Q: What does r²SCAN, at 300 K with vibrations give for ZrAl4C4 (P-3m1)?
A: The vibrationally corrected r²SCAN volume at 300 K is 11.93 Å3/atom.

Q: What does r²SCAN+U give for Fe2WO6 (P42/mnm)?
A: The bulk elastic modulus is 213 GPa.

Q: What does r²SCAN+rVV10 give for vanadium disulfide (P-6m2)?
A: The calculated lowest direct bandgap is 0.70 eV.

Q: What does r²SCAN with the gap of HSE06, with independent particles give for scheelite-type strontium tungstate?
A: The largest principal static electronic refractive index n(0) is 1.90 and the effective single-oscillator energy is 10.1 eV.

Q: What does r²SCAN, from the Fermi surface give for NaHf3N4 (P63/mmc)?
A: The average plasma frequency is 3.35 eV.

Q: What does DFT (r2SCAN) give for a (103) slab of KAgSn3 (I4mm)?
A: The γ_surf is 0.45 J/m².

Q: What does DFT (r2SCAN) give for ZrFeCo (Imma)?
A: The formation energy per atom is -0.21 eV per atom.

Q: What does hybrid DFT (HSE06) give for calcium orthostannate (Pbam) (temperature: 300)?
A: The lattice part of the thermal conductivity parallel to c at 300 K (Boltzmann transport theory, HSE06 hybrid DFT) is 15.88 W/(m·K).